Calculated properties

Na5GaGe2 (space group P21/m), neutral Ga-on-Na antisite (12-fold site), 32-atom cell, from the pure elements by PBEsol => energy of formation 0.72 eV
MnP-type FeAs (space group Pnma, orthorhombic), (001) facet, 5.9 Å thick film by HSEsol (remark: not the ground state; doubtful: it includes the strain energy of another functional's geometry) => surface energy per unit area 0.65 J/m2
orthorhombic ZrSnS2Se2 (space group Pmn21, orthorhombic), nanosheet, 1 layer thick by PET-OMat-S+D3(BJ) (machine-learned potential) (remark: doubtful) => formation energy per atom -0.85 eV atom⁻¹
Ir2CoZn (space group P4mm), (110) surface, 7.6 Å film by BEEF-vdW => net magnetic moment μ 0.46 μB/atom
SnPS3 (space group R-3) by r2SCAN+rVV10 => m_h* (harmonic average over directions) 0.681 mₑ
tetragonal LaPd2Al2 (space group P4/nmm, tetragonal), La_Al (q = 0) defect (4-fold site), 30 atoms per supercell by HSE06 => DOS within ~0.4 eV of E_F 0.558 states/eV per atom
triclinic Pt4Pd5Ge4 (space group P-1, triclinic) by HSE06 => DOS within ~0.4 eV of E_F 0.248 states/eV per atom
tetragonal Pd2AuSn (space group P4/mmm, tetragonal), Au_Pd (q = 0) defect, supercell size: 32 atoms, reference: pure elements by PBEsol => energy of formation 0.85 eV
tetragonal Co5Pd3 (space group I4/mmm, tetragonal), Va_Pd (q = 0) defect (next to 10 Co and 2 Pd), supercell of 32 atoms, under palladium-rich conditions by PET-OMat-S (machine-learned potential) => energy of formation 1.84 eV
orthorhombic MgCdZnSe3 (space group Imm2, orthorhombic), (010) facet, 6.2 Å thick film by HSE06 => CBM depth below vacuum 3.48 eV
tetragonal MgPtAl5 (space group P4/mmm, tetragonal), Ga_Al defect (11-fold site), sublattice concentration 1/20 by BEEF-vdW => DOS within ~0.4 eV of E_F 0.334 states/eV per atom
tetragonal YRh2Zn2 (space group P4/mbm, tetragonal) by r2SCAN => lattice parameter along the a axis 7.220 angstrom, unit-cell parameter c 3.065 angstrom, D_calc 8.844 g/cc, average nearest-neighbour interatomic distance 2.588 angstrom, minimum interatomic distance 2.441 angstrom